amorphous Al2O3 film surface with an areal OH density of 7.2/nm², reaction Mo(CO)6 → Mo(CO)5* + CO at a full inhibitor layer of methanesulfonic acid (bound by MeSO3H + OH* → CH3SO3* + H2O; 3.6 per nm²), less one molecule per cell,, 1.11 nm² periodic slab, gas held at 10 Pa; transition-state theory on HSE06-D3(BJ)//r2SCAN+rVV10 (remark: not checked against measurements; from a constrained structure, not a true saddle; one patch of a glass that a learned potential made; the slab has a lower form; with estimated vibrations); log10(r_net / s⁻¹) per site at 150 °C, competing reactions neglected -13.1; log10(r_net / s⁻¹) per site at 250 °C, competing reactions neglected -10.5; log10(r_net / s⁻¹) per site at 350 °C, competing reactions neglected -8.8
BPSG oxide with atomic ratios B/Si = 3/14 and P/Si = 2/14 (simulation cell Si28B6P4O75), reaction Si-O + H2O → Si-OH + H-O of one molecule with one Si-O bond, avg. over 3 typical bond sites; r2SCAN on r2SCAN+rVV10 geometries (remark: the same calculation in r2SCAN+rVV10 missed its lab check on reaction energies; the glass is a bond-switching model); overall reaction energy from the free gas molecule and guest-free glass to the product (negative if downhill) 0.45 eV
Al(CH3CH(CH2)CH3)(Cp)* → Al(Cp)* + CH3CH(CH2)CH3* on Al/Ir-terminated IrAl(110); optB88-vdW//rev-vdW-DF2 (remark: this method puts whole depositions too far uphill); reaction energy at infinite separation of the adsorbed species 0.19 eV
moly disilicide (MoSi2) (space group I4/mmm), (102) surface, outer planes as cut: Si/Mo/Si/Si at depths of 0.0/0.4/0.9/1.2 Å, axes: 3.2 × 3.2 × 7.9 Å; optB88-vdW//rev-vdW-DF2 (remark: not checked against measurements); vacuum work function 4.90 eV; vs measured: MoSi2 (I4/mmm): work function = 4.73 eV
amorphous SiO2 film surface with an areal OH density of 4.1/nm², reaction O-H* + Si2Cl6 → O-SiCl3* + SiHCl3, 1.45 nm² periodic slab, gas held at 10 Pa; transition-state theory on rev-vdW-DF2//r2SCAN+rVV10 (remark: this method missed its lab check on sticking probabilities; a lower path may exist; one patch of a glass that a learned potential made; the slab has a lower form; with estimated vibrations); log10(r_net / s⁻¹) per site at 150 °C, competing reactions neglected -13.5; log10(r_net / s⁻¹) per site at 250 °C, competing reactions neglected -11.3; log10(r_net / s⁻¹) per site at 350 °C, competing reactions neglected -9.7; log10(r_net / s⁻¹) per site at 450 °C, competing reactions neglected -8.6
cluster of 2 Ni atoms on Ru(0001), best structure from the search, no reaction with the substrate; r2SCAN+rVV10 (remark: this method missed its lab check); average adatom–adatom binding energy per atom of the cluster, isolated-adatom reference (positive = attractive) 0.11 eV; reaction energy for cluster(N) → cluster(N−1) + isolated adatom, all adsorbed 0.23 eV; energy per metal atom referenced to the bulk phase of the metal 0.69 eV; cluster binding energy per atom with respect to atoms in vacuum (> 0 if bound) 4.16 eV
single Ir atom adsorbed on Cu(100); r2SCAN+rVV10; energy change upon incorporation by exchange with a surface atom -1.143 eV
Si(SiH3)2(OH)-SiH3 + HO2⁻ reaction in water (Si–Si bond oxidation, silicon cluster model), 6 more waters included explicitly, 1 mol dm⁻³ etchant, oxidation proceeds stepwise; PBE0-D3(BJ)/SMD//B3LYP-D4 (remark: this method missed its lab check); free energy of the pre-reaction complex with respect to the isolated reactants at 25 °C -14.7 kJ mol⁻¹; ΔG‡(TS1) vs. separated reactants (Si–O formation, 25 °C) 30.6 kJ mol⁻¹; ΔG(separated reactants → intermediate adduct) at 25 °C 13.2 kJ mol⁻¹; free energy of the second transition state (Si–O bond forming, Si–Si and O–O bonds breaking, hydrogen transfer) with respect to the isolated reactants at 25 °C 15.1 kJ mol⁻¹; Gibbs free energy change from the separated reactants to the product complex at 25 °C -501.2 kJ mol⁻¹
clean (110) facet of Mo, MoOF4 adsorbed on a full inhibitor layer of bis(dimethylamino)dimethylsilane (bound by SiMe2(NMe2)2 → SiC6H17N2* + ½ H2; 2.0 per nm²), 1.54 nm² periodic slab, gas held at 10 Pa; transition-state theory on r2SCAN+rVV10 (remark: not checked against measurements; the inhibitors move aside, over an unknown barrier; with estimated vibrations); log10 of the equilibrium site occupancy (fraction of sites) by the intact molecule at 400 °C, neglecting reactions 0.0
the gas-phase dissociative ionization e⁻ + Te(vinyl)Cl → Te(vinyl) + Cl⁺ + 2 e⁻; B2GP-PLYP-D3(BJ)//ωB97X-D3(BJ) (remark: not checked against measurements); 0 K thermochemical threshold energy 15.43 eV
interstitial H in amorphous In-Ga-Zn oxide (In:Ga:Zn = 4:1:1), 174-atom sample no. 7, Fermi level at the conduction band minimum, against ½H2; HSE06 (relaxed in HSE06) (remark: a learned potential made the glass; not checked against measurements; includes a lasting rearrangement of the glass); energy of formation at the most favourable site as a hydroxyl group with two neighbouring trapped electrons (charge -1) 0.31 eV
freestanding ZrO2 membrane with (011) faces and 8 cation layers, derived from the monoclinic P21/c polymorph, HF adsorbed on both faces, 3 per 38 Å² on each; r2SCAN on r2SCAN+rVV10 geometries (remark: not checked against measurements; sensitive to the arrangement of H); size of the vacuum-level shift from one face to the other 0.00 eV
amorphous InGaZnO4 of low density (4.75 g/cm³), In atom (neighbours O at 2.09, 2.10, 2.15, 2.19 and 2.23 Å; nearest metal Ga at 2.99 Å; 4.68 Å from the defect) at an O vacancy holding one H (charge 0; as H on metal; the missing O was bonded to 1 In, 1 Ga and 1 Zn; nearest metals Zn at 1.7 Å, Ga at 1.9 Å, In at 2.8 Å, Ga at 3.2 Å and Zn at 3.7 Å); HSE06 on r2SCAN geometries (remark: a learned potential made the glass; it may ionize in a larger cell; this form is never the stable one in HSE06); local s spin magnetization inside the PAW sphere 0.008 electrons; p spin population ρp inside the atom's PAW sphere 0.000 electrons; d contribution to the atomic spin moment inside the PAW sphere 0.000 electrons
an isolated pair of neutral Ru and Pt atoms, lowest electronic state found, relative to the separate atoms; scalar-relativistic CCSD(T) (remark: not checked against measurements; lacks spin-orbit coupling, which matters here); interatomic potential energy U(r) at r = 1.8 Å 1.822 eV; interatomic potential energy U(r) at r = 2 Å -2.103 eV
Si(111):H (1 H per top Si), etch step (*Si)3SiH + I(g) → (*Si)3Si• + HI(g) (I• taking H), supercell cross-section 1.15 nm²; HSE06-D3(BJ)//r2SCAN+rVV10 with a CCSD(T) cluster correction (remark: this method missed its lab check on barriers; semilocal DFT tends to lower or remove radicals' barriers; the saddle may be that of another motion); activation energy from the adsorbed state 0.25 eV; effective barrier (largest energy rise from an earlier to a later state along the pathway, including desorption) 0.45 eV
the gas-phase dissociative ionization e⁻ + AlH(CF3) → AlH + CF3⁺ + 2 e⁻; CCSD(T)//ωB97X-D3(BJ) (remark: not checked against measurements); 0 K thermochemical threshold energy 10.90 eV